Compound & Space group & System & Method & Calculated smallest direct gap [eV] \\
\hline
GeSi$_{5}$ & I$\bar{4}$m2 & -2.25% biaxial strain parallel to (001), zero out-of-plane strain & DFT (r2SCAN) & 0.806 \\